compound	space group	theory	ρλ along the worst axis [×10⁻¹⁶ Ω m²]
AgCa<sub>5</sub>	C2/m, no. 12	r2SCAN	34.1